First-principles data

1. orthorhombic Mg₂GeTe₄ (Pnma, No. 62): r2SCAN+rVV10 electron m* (∥ c) 0.33 m_e, me* along b 0.34 m_e, effective mass of electrons along the crystallographic a axis 0.44 m_e